Calculated properties

H interstitial near the amorphous HfO2/amorphous InGa3Zn2O8 interface, 3.4 Å into the amorphous HfO2 from interface 2, bonded to 1 O at charge +1, bonded to 2 Hf at charge -1 by r²SCAN (remark: one site in one model; shallow levels aren't counted) => thermodynamically stable charge state for all Fermi levels in the gap of amorphous InGa3Zn2O8 1 e